First-principles data

Ca2Pt3Sb [R-3m], neutral Sb-on-Pt antisite, 24-atom cell, from the pure elements by MS1 (remark: doubtful: it includes the strain energy of another functional's geometry) => energy of formation 1.16 eV
RhPt6Au [P4/mmm], neutral Pt-on-Au antisite, 32-atom cell, from the pure elements by r²SCAN-L (remark: doubtful: it includes the strain energy of another functional's geometry) => energy of formation -0.27 eV